At the LDA level, tetragonal CdPb₂S₃ (I4/mmm, no. 139) (remark: without LO-TO splitting) shows a top zone-centre optical mode of 261 cm⁻¹.